DFT results

native copper oxide modeled as Cu$_{2}$O(100) with 5.6 bridging OH nm⁻², reaction Ru(acac)2(CO)2 → Ru(acac)2(CO)* + CO (Ru(acac)2(CO)2 = bis(acetylacetonato)dicarbonylruthenium), in-plane cell area 1.43 nm²
functional: r2SCAN+rVV10
Ru-O distance at the transition state (a bond that the reaction forms): 2.77 Å
Ru-C distance at the transition state (a bond that the reaction breaks): 2.66 Å
lower bound on the transition state's imaginary frequency: 66 cm-1

amorphous SiO$_{2}$ surface with an OH density of 4.1 nm⁻², reaction Ru(acac)2(CO)2 → Ru(acac)2(CO)* + CO (Ru(acac)2(CO)2 = bis(acetylacetonato)dicarbonylruthenium), in-plane cell area 1.45 nm²
functional: r2SCAN+rVV10
remark: one patch of a glass that a learned potential made; the slab has a lower form
Ru-O distance at the transition state (a bond that the reaction forms): 2.78 Å
Ru-C distance at the transition state (a bond that the reaction breaks): 2.89 Å
lower bound on the transition state's imaginary frequency: 117 cm-1